Simulation summary

r²SCAN+rVV10 gives a (110)-oriented surface of ZrGeO4 (zirconium germanate) (I4_1/amd, tetragonal) (d_slab = 7.1 Å) a theoretical E_g^dir of 4.088 eV. r²SCAN+D3(BJ) predicts that a free-standing 2D crystal of AuNbS3 (P2_1/m, monoclinic) (layer count 1) has a theoretical E_g^dir of 0.570 eV. r²SCAN+D4 gives the Cd2Hg3STe4(010) surface (Cm, monoclinic) (d_slab = 4.5 Å) a theoretical E_g^dir of 1.853 eV. SCAN+rVV10 predicts that the SrMg2O3(100) surface (Immm, orthorhombic) (d_slab = 10.0 Å) has a theoretical E_g^dir of 2.934 eV. TM gives a free-standing 2D crystal of In3GaSe3S (Pm, monoclinic) (2-layer stack) a theoretical E_g^dir of 1.453 eV. HISS predicts that the MgPbSSe(11-20) surface (P-6m2, hexagonal) (d_slab = 10.0 Å) has a theoretical E_g^dir of 1.895 eV. GLLB-SC gives tetragonal thallium monosulfide (I4/mcm, tetragonal) a theoretical E_g^dir of 1.865 eV. Experiment gives TlS (TlS II, α-NaFeO2 type, R-3m) an optical gap of 1.0 eV (298 K, metastable high-pressure phase, measured at ambient pressure; approximate, ±0.1 eV, optical absorption). HSE06 hybrid DFT gives Ba3MoO6 (C2/m, monoclinic) a theoretical E_g^dir of 3.783 eV.